Computed values

We ran GGA-PBEsol on a (112̄0)-oriented surface of CdHgTe₂ (space group P3m1) (4.6 Å film) and found that its CBM depth below vacuum is 3.42 eV.
We ran rSCAN on the (0001) surface of hexagonal-diamond Ge (space group P63/mmc) (9.9 Å film, hydrogen-capped) and found that its CBM depth below vacuum is 3.97 eV.
We ran r2SCAN+D3(BJ) on a sheet of InGaSe2 (space group P3m1) (2 layers) and found that its CBM depth below vacuum is 4.52 eV.
We ran GGA-PBEsol on a (112̄0)-oriented surface of Si₂CGe (space group P6₃mc) (6.9 Å film) and found that its CBM depth below vacuum is 4.17 eV.
When a (010)-oriented surface of AuAlS₃ (space group Cc) (5.6 Å film) is calculated with GGA-PBEsol, the CBM depth below vacuum is 5.04 eV.
When a (112̄0) slab of Ga₂PSb (about 8 Å thick, with As for the outermost Sb) is calculated with GGA-PBEsol, the CBM depth below vacuum is 3.88 eV.
We ran HSE on a (112̄0)-oriented surface of ScAlN₂ (space group P3m1) (10.0 Å film) and found that its CBM depth below vacuum is 1.75 eV.
We ran HSE06@PBE on a (110)-oriented surface of CsSrCl₃ (space group Cmcm) (8.3 Å film) and found that its CBM depth below vacuum is 1.76 eV.